Simulation summary

compound	space group	system	method	remark	result
TaGa3	I4/mmm	+2% biaxial (001) strain at constant perpendicular cell length	DFT (PBEsol)	-	electronic DOS in a window of about ±0.2 eV centered on the Fermi energy 0.230 states/eV per atom; strain energy 13.49 meV/atom; ⟨σ_∥⟩ (tension positive) 6.549 GPa
W5Mo2	I4/mmm	+2.4% biaxial strain in the (001) plane	DFT (PBE)	-	electronic DOS in a window of about ±0.2 eV centered on the Fermi energy 0.537 states/eV per atom; strain energy 29.97 meV/atom; ⟨σ_∥⟩ (tension positive) 12.18 GPa
CrNi3	R-3m	-	DFT (PBEsol)	-	electronic DOS in a window of about ±0.2 eV centered on the Fermi energy 1.553 states/eV per atom; average Fermi velocity 2.365 10⁵ m/s; spin polarization near the Fermi level -24.47 %; largest single-site spin moment (m_max) 0.377 μ_B
LiAg2Bi	Fm-3m	-	DFT-LDA	doubtful	electronic DOS in a window of about ±0.2 eV centered on the Fermi energy 0.174 states/eV per atom
Pd4Ga3Si	R3	-	DFT (PBE)	-	electronic DOS in a window of about ±0.2 eV centered on the Fermi energy 0.207 states/eV per atom
InAlTe3	P63/mmc	-	revPBE+D3(BJ)	doubtful	electronic DOS in a window of about ±0.2 eV centered on the Fermi energy 0.126 states/eV per atom
SnSi3C2Ge2	Cm	+1% biaxial strain in the (001) plane	DFT (PBE)	-	electronic DOS in a window of about ±0.2 eV centered on the Fermi energy 0.060 states/eV per atom; strain energy 1.699 meV/atom; ⟨σ_∥⟩ (tension positive) 1.717 GPa
VWGe2Si2	P4/mmm	biaxial ε_∥ = -1%, (001) plane	DFT-LDA	-	electronic DOS in a window of about ±0.2 eV centered on the Fermi energy 0.346 states/eV per atom
TiTa2C3	P-3m1	-	r2SCAN meta-GGA	-	electronic DOS in a window of about ±0.2 eV centered on the Fermi energy 0.294 states/eV per atom
Cd7Si	P4/mmm	-	PW91	-	electronic DOS in a window of about ±0.2 eV centered on the Fermi energy 0.343 states/eV per atom
ZrSeTe	P-6m2	keeping the MoSeTe lattice	TPSS	-	electronic DOS in a window of about ±0.2 eV centered on the Fermi energy 0.790 states/eV per atom
Ag2PbSnS4	C2/m	uniaxial [100] strain of +1.6%	DFT (PBEsol)	-	electronic DOS in a window of about ±0.2 eV centered on the Fermi energy 0.217 states/eV per atom; strain energy 0.925 meV/atom; uniaxial normal stress (compression negative) 0.956 GPa
TiTaS3Te	P3m1	-	r2SCAN meta-GGA	-	electronic DOS in a window of about ±0.2 eV centered on the Fermi energy 0.612 states/eV per atom
TaWTe4	P-6m2	-	DFT (PBE)	-	electronic DOS in a window of about ±0.2 eV centered on the Fermi energy 0.541 states/eV per atom
Pb2CoZnS4	P4/mmm	-	DFT (PBEsol)	-	electronic DOS in a window of about ±0.2 eV centered on the Fermi energy 0.581 states/eV per atom; spin polarization near the Fermi level -75.68 %; largest single-site spin moment (m_max) 1.417 μ_B
Ba2NbSnO6	I4/m	-	r2SCAN meta-GGA	-	electronic DOS in a window of about ±0.2 eV centered on the Fermi energy 0.173 states/eV per atom
LiLu2Pt	Fm-3m	-0.8% uniaxial strain along [001]	DFT-LDA	-	electronic DOS in a window of about ±0.2 eV centered on the Fermi energy 0.703 states/eV per atom; average Fermi velocity 3.139 10⁵ m/s
LaErPAs	R3m	uniaxial [0001] strain of +0.5%	DFT (PBE)	doubtful	electronic DOS in a window of about ±0.2 eV centered on the Fermi energy 0.882 states/eV per atom; spin polarization near the Fermi level -66.19 %
Ni3Cu5	P2/m	-	revPBE	doubtful	electronic DOS in a window of about ±0.2 eV centered on the Fermi energy 0.915 states/eV per atom
HfTiNO	R3m	-	DFT (PBE)	-	electronic DOS in a window of about ±0.2 eV centered on the Fermi energy 0.448 states/eV per atom; average Fermi velocity 5.026 10⁵ m/s
Sn3ZnO4	Cmmm	-	PW91	-	electronic DOS in a window of about ±0.2 eV centered on the Fermi energy 0.259 states/eV per atom
BeGeCTe	I212121	-1.6% uniaxial strain along [100]	DFT (PBEsol)	doubtful	electronic DOS in a window of about ±0.2 eV centered on the Fermi energy 0.165 states/eV per atom
W2MoReSeS7	-	freestanding sheet	r2SCAN meta-GGA	-	electronic DOS in a window of about ±0.2 eV centered on the Fermi energy 0.239 states/eV per atom; spin polarization near the Fermi level 55.33 %; largest single-site spin moment (m_max) 0.498 μ_B
B2 CoAl	Pm-3m	-	revTPSS	-	electronic DOS in a window of about ±0.2 eV centered on the Fermi energy 0.389 states/eV per atom; largest single-site spin moment (m_max) 0.000 μ_B